1. Au-Sn compound Au₈Sn in I4/mmm, (001)-oriented surface, 6.1 Å slab: r2SCAN surface energy 0.9 J/m²